Computed values

1. SmCu2Ge2 in I4/mmm: DFT-r2SCAN Ge quadrupolar coupling magnitude 30.1 MHz, frequency of the uppermost Ge NQR line 5.01 MHz
2. Sr2ZnSn2 in C2/m: DFT-r2SCAN principal component of the electric field gradient at the zinc site -1.89 ×10²¹ V/m², EFG asymmetry parameter η at the Zn site 0.24, Zn quadrupolar coupling magnitude 5.59 MHz, frequency of the uppermost Zn NQR line 1.66 MHz
3. Ti2Pd2Pt in Cmcm: DFT-r2SCAN interband contribution to ε2 at 3 eV 20, interband contribution to ε2 at 5 eV 9.9
4. RbCuUS3 in Cmcm: DFT-r2SCAN U-projected spin moment magnitude from a calculation with spin-orbit coupling 1.81 μ_B, net spin magnetic moment including spin–orbit interaction 1.89 μB per formula unit
5. Ba2AuGa3Ge4 in P-4m2: DFT-r2SCAN electron occupation of the 4p subshell per gallium atom 2.2, centre of gravity of the occupied Ga 4p states with respect to the Fermi energy -4.22 eV, electron occupation of the 4s subshell per germanium atom 1.5, centre of gravity of the occupied Ge 4s states with respect to the Fermi energy -8.46 eV, electron occupation of the 4p subshell per germanium atom 3.0, centre of gravity of the occupied Ge 4p states with respect to the Fermi energy -3.16 eV
6. Sm2Co3Ge5 in Ibam: DFT-r2SCAN total magnetization excluding 4f moments 0.92 μB per formula unit, magnetic polarization J with 4f moments omitted 0.065 T, percent spin polarization at the Fermi level excluding 4f moments -12
7. Rh2TiIn in I4/mmm: DFT-r2SCAN average Bader charge of Rh -0.98 e, average Bader charge of Ti 1.51 e, average Bader charge of In 0.46 e
8. BaVWO6 in C2: r2SCAN+U electron effective mass 5.90 m0
9. BaPrMn2O5 in P4/mmm: r2SCAN+U average Bader volume of Ba 22.4 Å3, average Bader volume of Pr 16.2 Å3, average Bader volume of Mn 9.8 Å3, average Bader volume of O 13.1 Å3
10. AgPbPuCl6 in P42nm: r2SCAN+rVV10 volume 29.5 Å3/atom
11. C12H12CuN12 in C2/c: DFT-HSE06 highest Cu on-site moment magnitude within atom-centered spheres 0.64 μ_B
12. TlAgI2 in I4/mcm: r2SCAN shifted to the HSE06 gap+SOC ordinary-ray index of refraction at a wavelength of 589 nm 2.82, n (E ∥ c, λ = 589 nm) 2.87